HSE06 predicts that W2Nb2VCr3C6 in Pm (remark: doubtful: the cell and its end members may not have kept one structure) has an enthalpy of mixing ΔH_mix from the R3m end members WNbV2C3 and WNbCr2C3 of 121.3 meV/atom.